DFT results

DD-r²SCAN predicts that a calcium–fluorine divacancy (V(Ca)–V(F)) in CaF2 (Fm-3m, no. 225) (in its lowest form at each charge) (remark: not checked against measurements) has a relaxation volume (charge -2, Fermi level at the valence band top) of 18.0 Å³ and a relaxation volume (charge -2, Fermi level at the conduction band bottom) of -4.8 Å³.
r²SCAN gives Al on Si's site next to interstitial Li in diamond cubic Si (Fd-3m) (in its lowest form at each charge) a relaxation volume (charge 0) of 10.8 Å³, a slope of the formation energy with tensile biaxial strain in the (001) plane (charge 0) of -83 meV/%, a slope of the formation energy with tensile strain under uniaxial stress along [110] (charge 0, minimum over orientations) of -45 meV/% and a slope of the formation energy with tensile strain under uniaxial stress along [110] (charge 0, maximum over orientations) of -33 meV/%.
r²SCAN gives interstitial F in zinc-blende SiGe (F-43m) (an ordered alloy, in the lowest form on its migration path) (remark: not checked against measurements) a relaxation volume (charge -1, Fermi level at the valence band top) of 6.4 Å³ and a relaxation volume (charge -1, Fermi level at the conduction band bottom) of 9.2 Å³.
HSE predicts that Al in an interstitial position (Al(i)) in bixbyite In2O3 (in the lowest form on its migration path) (remark: not checked against measurements) has a relaxation volume (charge +3, Fermi level at the valence band top) of 20.7 Å³ and a relaxation volume (charge +3, Fermi level at the conduction band bottom) of 38.5 Å³.